{"formula": "Fe₂VNb(1 1 0) surface", "sg": "P4/mmm", "case": "5.9-Å-thick slab", "xc": "DFT (LDA)", "remark": "doubtful", "net magnetic moment [μB per atom]": 0.30}
{"formula": "Pb₂InI₅", "sg": "Fmmm", "case": "Iᵢ⁰ defect, 32-atom simulation cell", "xc": "DFT (r2SCAN)", "largest shift of a host atom [Å]": 1.889}
{"formula": "Pt₅Fe(10-10) surface", "sg": "P-62m", "case": "16.5-Å-thick slab", "xc": "hybrid DFT (HSE06)", "net magnetic moment [μB per atom]": 0.96}
{"formula": "Au₂AsPO₈", "sg": "P-4", "xc": "DFT (PBEsol)", "formation energy [eV per atom]": -1.02}